{"compound": "W_Al substitutional defect in the Σ11(113)[11̄0] STGB of AuCu3-type Al₃Sc", "system": "substituting for Al 3.8 Å from the boundary plane, one solute atom per 1.11 nm²", "method": "r2SCAN", "remark": "not checked against measurements", "segregation energy from a substitutional site in bulk Al3Sc (negative if bound) [eV]": 0.03}
{"compound": "β-Si₃N₄(0001) termination carrying 6.0 NH₂ + 6.0 NH per nm²", "system": "Cl atom (in Cl5H5HfN3Si2; bonded to Si; Cl-Si 2.04 Å; one of 4 alike) of the adsorbed product of the step Hf-N-H* + Si2Cl6 → Hf-N-Si(SiCl3)Cl2* + HCl (earlier: HfCl4 binds at N-H and loses Cl as HCl, then NH3 replaces the grafted group's Cl with NH2, releasing HCl (three times); SiCl3 = trichlorosilyl), coverage 0.67 per nm²", "method": "HSE06 ΔSCF on r2SCAN+rVV10 geometries", "remark": "its lab check passed, but had no case like this; the product may have lower forms", "core-level Cl 2p3/2 binding energy (from the vacuum level of the adsorbate-free surface, calibrated to one measured line) [eV]": 203.35}